1. amorphous InGaZnO4 of low density (4.75 g/cm³), O atom (bonded to 2 In and 1 Ga; 2.50 Å from the defect) at interstitial H (charge -1; as H on metal; nearest metals Ga at 1.7 Å, In at 2.0 Å, In at 2.4 Å, In at 3.2 Å and Ga at 3.4 Å): HSE06 on r2SCAN geometries (remark: such values missed their lab check; a learned potential made the glass; usually not the lowest form at this charge) oxygen-17 quadrupolar coupling C_Q -4.10 MHz